Crystal	Space group	Case	Functional	Remark	Result
wurtzite ZnO	P6_3mc, hexagonal	Li_Zn-V_Zn pair, charge -1, spin 1, about C1 symmetry, nucleus: Zn with 4 O at 1.94 to 2.00 Å, 5.33 Å from the atom with the most spin	PBEsol on HSE06 geometries	-	⁶⁷Zn quadrupolar coupling constant CQ 11.7 MHz; net unpaired spin inside the atomic Voronoi polyhedron 0.012 electrons
α-Al2O3	R-3c	C on O's site next to Zn on Al's site, charge -1, spin 1, about C1 symmetry, nucleus: Zn with 4 O at 1.95 to 2.16 Å and 1 C at 2.14 Å, part of the defect, 2.14 Å from the atom with the most spin	DFT-HSE06	-	⁶⁷Zn quadrupolar coupling constant CQ 13.6 MHz; ηQ 0.25; net unpaired spin inside the atomic Voronoi polyhedron 0.086 electrons; integrated s spin density inside the atomic PAW sphere 0.015 electrons; PAW-sphere p spin population of the atom 0.025 electrons; atomic d spin population ρd (PAW sphere) 0.041 electrons
wurtzite AlN	-	Zn_Al-H_i pair, charge +1, spin 1/2, about Cs symmetry, nucleus: Zn with 1 H at 1.85 Å, 3 N at 1.89 to 2.04 Å and 2 Al at 2.62 to 2.63 Å, part of the defect, 2.04 Å from the atom with the most spin	DFT-HSE06	-	⁶⁷Zn quadrupolar coupling constant CQ -48.7 MHz; ηQ 0.64; net unpaired spin inside the atomic Voronoi polyhedron 0.054 electrons; integrated s spin density inside the atomic PAW sphere -0.018 electrons; PAW-sphere p spin population of the atom 0.028 electrons; atomic d spin population ρd (PAW sphere) 0.052 electrons
rutile SnO2	-	Sb_Sn-Zn_Sn pair, charge 0, spin 1/2, about Cs symmetry, nucleus: Zn with 6 O at 2.05 to 2.27 Å, part of the defect, 2.27 Å from the atom with the most spin	DD-PBE0 on HSE06 geometries	-	⁶⁷Zn quadrupolar coupling constant CQ 16.4 MHz; net unpaired spin inside the atomic Voronoi polyhedron -0.003 electrons
alpha-GaN	-	B_Ga-Zn_Ga pair, charge 0, spin 1/2, about C1 symmetry, nucleus: Zn with 4 N at 2.01 to 2.14 Å, part of the defect, 3.83 Å from the atom with the most spin	PBEsol on HSE06 geometries	-	⁶⁷Zn quadrupolar coupling constant CQ 11.5 MHz; net unpaired spin inside the atomic Voronoi polyhedron 0.004 electrons
InGaZnO4	P2/m, monoclinic	W_In center, Ga and Zn ordered in rows, charge +2, spin 1/2, on the In site with 6 O at a mean 2.19 Å, about Ci symmetry, nucleus: Zn with 4 O at 1.96 to 2.06 Å, 3.58 Å from the atom with the most spin, mean of 2 alike	DD-PBE0 on HSE06 geometries	sensitive to the k-mesh	⁶⁷Zn quadrupolar coupling constant CQ 10.1 MHz; net unpaired spin inside the atomic Voronoi polyhedron 0.002 electrons
cubic Y2O3	-	Zn_Y center, charge +1, spin 1, on the Y site with 6 O at a mean 2.28 Å, about C2 symmetry, nucleus: Zn with 4 O at 2.00 to 2.17 Å, part of the defect, 2.8 Å from the atom with the most spin	r2SCAN on HSE06 geometries	a lower, rearranged state exists	⁶⁷Zn quadrupolar coupling constant CQ -9.35 MHz; net unpaired spin inside the atomic Voronoi polyhedron 0.002 electrons